| crystal | symmetry | case | theory | remark | result |
|---|---|---|---|---|---|
| I-atom loss on electron ionization of gaseous SiOI2 (products: SiOI⁺ + I + 2 e⁻) | - | - | CCSD(T)//ωB97X-D3(BJ) | not checked against measurements | thermochemical threshold energy at 0 K 11.29 eV |
| perovskite-type SrTiO3 | - | (110) film clamped to the lattice of SrRuO3, space group Cc, pseudocubic axes a ≤ b, single domain at 0 K and fixed strain | r²SCAN+rVV10 with PBEsol's Born charges and ε∞ | this method missed its lab check; a very soft mode makes the permittivity uncertain normal to the film; functionals disagree over twofold along one direction; functionals disagree on how polar it is; the cell is polar, so this may be a frozen ferroelectric's response; its symmetry isn't settled; omits the quantum motion that keeps real SrTiO3 non-polar | mean static permittivity 401; static permittivity normal to the film 401; static permittivity along a 485; static permittivity along b 485; static permittivity along c 233 |
| the reaction SiHCl3* → SiCl3* + H* on Si-terminated PtSi(011) (axes b < a < c) | - | - | RPBE//rev-vdW-DF2 | - | energy of the transition state relative to the gas-phase reactant 0.57 eV |
| monoclinic (P21/c) Hf0.5Zr0.5O2 with La on 3.12% of the cation sites, Gd on 3.12% of the cation sites and compensating vacancies on 1.56% of the O sites | - | stress-free, one quasi-random Hf15Zr15LaGdO63 cell | LDA | - | mean static permittivity (at fixed strain) 18.8; lowest principal static permittivity (at fixed strain) 15.7; middle principal static permittivity (at fixed strain) 19.7; highest principal static permittivity (at fixed strain) 21.0 |
| polar orthorhombic (Pca21) ZrO2 with Bi on 12.5% of the cation sites and compensating vacancies on 3.12% of the O sites | - | stress-free, one quasi-random Zr28Bi4O62 cell | HSE06 | not checked against measurements | mean optical permittivity 4.80 |
| amorphous In-Ga oxide (In:Ga = 2:1) | - | O atom (bonded to 4 In at 2.08 to 2.42 Å), defect-free, quenched sample 1 | r²SCAN with semicore states | such values missed their lab check; a learned potential made the glass | quadrupole coupling C_Q of ¹⁷O 2.92 MHz |
| rutile tin dioxide | P42/mnm | P atom occupying a Sn lattice site (PSn), charge +1 | PBEsol | - | distance from P to O (the 4 nearest O) 1.77 Å; stretching force constant between P and O (the 4 nearest O) 1.4 eV/Å²; distance from P to O (the 5th to 6th nearest O) 1.82 Å; stretching force constant between P and O (the 5th to 6th nearest O) -1.2 eV/Å² |
| HfO2 (amorphous) | - | one Ar atom, at one cell's lowest site, centred 2.48 Å from the nearest atom of the undisturbed glass, closest contact Ar to O 2.66 Å | r²SCAN on r²SCAN+rVV10 geometries | not checked against measurements; a learned potential made the glass | solution energy (from the free gas, negative if bound) 1.12 eV |
| amorphous Al2O3 film surface with an areal OH density of 7.2/nm² | - | reaction C6H5S* + H* → PhSH at a full inhibitor layer of benzenethiol (bound by PhSH + OH* → C6H5S* + H2O; 2.7 per nm²), 1.11 nm² cell | transition-state theory on ωB97M-V//r²SCAN+rVV10 | r2SCAN+rVV10 missed its lab check on layers' densities and losses; one patch of a glass that a learned potential made; other bonds change too; the reference surface relaxed to a lower form; the slab has a lower form | Arrhenius activation energy of desorption of the gaseous product (250 °C) 0.76 eV; log10 of the rate constant of desorption of the gaseous product in s⁻¹ (250 °C) 10.1 |
| reaction CF2I(g) + e⁻ → CF2⁻(g) + I(g) | - | - | B2GP-PLYP-D3(BJ)//ωB97X-D3(BJ) | not checked against measurements | thermochemical threshold energy at 0 K 0.58 eV |
| gaseous Mo(NtBu)⁻ | - | quartet, anion of: (tert-butylimido)molybdenum | ωB97M-V//ωB97X-D3(BJ) | - | electronic energy of the sextet relative to the quartet 0.36 eV |
| a-HfF4 | - | reaction Hf(CO)* + CO(g) → Hf(CO)2* at a top Hf atom (originally bonded to 6 F), 1.39 nm² cell | rev-vdW-DF2//r²SCAN+rVV10 | not checked against measurements; a state may be metastable; one site of one small amorphous model | reaction energy of the ligand's uptake 0.01 eV |
| hydroxylated monoclinic ZrO2(-111), with 4.5 bridging OH per nm² | - | Zr atom (in C9H24N3Zr; bonded to 3 N, and to 2 O of the surface) of the adsorbed product of the step O-H* + Zr(NEtMe)4 → O-Zr(NEtMe)3* + HNEtMe, coverage 0.75 per nm² | r²SCAN ΔSCF on r²SCAN+rVV10 geometries | not checked against measurements; the product may have lower forms; less sure for a transition metal in a compound | core-level Zr 3d5/2 binding-energy shift (relative to Zr bonded to 4 N in gaseous Zr(NEtMe)4) 0.12 eV; initial-state part of the Zr 3d5/2 shift (relative to Zr bonded to 4 N in gaseous Zr(NEtMe)4) 0.94 eV; final-state (screening) part of the Zr 3d5/2 shift (relative to Zr bonded to 4 N in gaseous Zr(NEtMe)4) -0.82 eV |
| α-quartz silica | - | interstitial C (C_i), net spin 0 μB at charge +2 and 1 μB at charge +1 | r2SCAN | the same atoms are lower as another defect; a lower electronic state was found; one charge is never the lowest (negative U); such energies were too low in their lab check | vertical emission energy if radiative (electron capture at charge +2) 2.20 eV; vertical photoionization energy (hole release from charge +2) 4.41 eV |
| dissociation of CH3CH* into CH3C* and H* on N-terminated ε-TaN(10-11) | - | - | harmonic transition-state theory on rev-vdW-DF2 | this method missed its lab check on barriers | log10 of the forward rate constant in s⁻¹ (200 °C) 9.9; log10 of the forward rate constant in s⁻¹ (300 °C) 10.5; log10 of the forward rate constant in s⁻¹ (400 °C) 10.9; log10 of the backward rate constant in s⁻¹ (300 °C, per site at unit coverages) 3.3 |
| polar Pca2₁ phase of ZrO2 with 3.12 cat.% Mg and compensating vacancies on 1.56% of O sites | - | clamped to the polar phase's (001) plane at -1% biaxial strain, in its own lowest orientation, one quasi-random Zr31MgO63 cell | PBEsol | not checked against measurements | shortest edge of the pseudocubic cell 4.998 Å; middle edge of the pseudocubic cell 5.115 Å; longest edge of the pseudocubic cell 5.195 Å |